First-principles data

1. Sr2AgO2I2 [I4/mmm]: r2SCAN+rVV10 E_f -1.86 eV atom⁻¹
2. Zr2TiN3 [P-3m1]: r²SCAN E_f -1.89 eV atom⁻¹
3. Ca4Hf5N8 [P-3m1]: r2SCAN+rVV10 E_f -1.78 eV atom⁻¹
4. BeP2O4F4 [C2/c]: r²SCAN E_f -2.75 eV atom⁻¹
5. Yb2SnGe2 [P4/mbm]: r²SCAN E_f -0.70 eV atom⁻¹
6. NaBiS2 [Fd-3m]: r2SCAN+rVV10 E_f -0.89 eV atom⁻¹
7. BiSiTe3 [R-3]: rev-vdW-DF2 E_f -0.16 eV atom⁻¹
8. OsPS [P2_1/c]: r²SCAN E_f -0.64 eV atom⁻¹
9. CaMoAs2 [P6_3/mmc]: r²SCAN E_f -0.74 eV atom⁻¹
10. BaMgGeBi [I4/mmm]: r2SCAN+rVV10 E_f -0.55 eV atom⁻¹
11. ScNiAs [F-43m]: GGA-PBEsol E_f -1.04 eV atom⁻¹
12. RbAlO2 [I-42d]: r²SCAN E_f -2.79 eV atom⁻¹
13. Ga3Si5P2 [Pmm2]: GGA-PBEsol E_f -0.12 eV atom⁻¹
14. Cu3Ge4Te2I7 [P3m1]: HSE06+D3 E_f -0.21 eV atom⁻¹
15. RbGaSbH [P3m1]: HSE E_f -0.38 eV atom⁻¹
16. barium monoferrite (BaFe2S4): r2SCAN+rVV10 E_f -1.17 eV atom⁻¹
17. Li2Ti3Bi4 [P6_3/mcm]: r2SCAN+rVV10 E_f -0.19 eV atom⁻¹
18. TaTe2 [P6_3/mmc]: DFT-LDA E_f -0.34 eV atom⁻¹
19. Ni3Sn-type La3Al: r²SCAN E_f -0.26 eV atom⁻¹
20. Ag2AlBS4 [I-4]: r²SCAN E_f -0.61 eV atom⁻¹
21. Nb3O7F [Cmmm]: r²SCAN E_f -2.89 eV atom⁻¹
22. MgZnGe [P4/nmm]: r²SCAN E_f -0.12 eV atom⁻¹
23. Na3TaSe4 [I-43m]: r²SCAN E_f -1.16 eV atom⁻¹
24. CaPd6Pb [Fm-3m]: GGA-PBEsol E_f -0.40 eV atom⁻¹
25. CsAgP2O6 [C2]: r²SCAN E_f -2.06 eV atom⁻¹
26. AuCu3-type UIr3: GGA-PBEsol E_f -0.58 eV atom⁻¹
27. Ca4NiO6 [R-3c]: r²SCAN E_f -2.64 eV atom⁻¹
28. Tl4OBr2 [I4/mmm]: r²SCAN E_f -0.71 eV atom⁻¹
29. Pd4HgIn3 [P4/mmm]: GGA-PBEsol E_f -0.47 eV atom⁻¹
30. CaMgGe [P4/nmm]: r2SCAN+rVV10 E_f -0.64 eV atom⁻¹
31. Cs6CdTe4 [P6_3mc]: r2SCAN+rVV10 E_f -1.20 eV atom⁻¹
32. MgNiAs [P4/nmm]: r²SCAN E_f -0.52 eV atom⁻¹